First-principles data

Crystal & Space group & Case & Functional & Donor depth below E$_{c}$ [eV] & Acceptor ionization energy ΔE$_{A}$ from the valence band edge [eV] & Depth of the defect's deepest level from the nearer band edge [eV] \\
\hline
AlSc$_{2}$YO$_{6}$ & #36 & Cu at an interstitial site (Cu$_{\mathrm{i}}$) & r²SCAN, against HSE06's band edges & 1.08 & 4.99 & 2.11 \\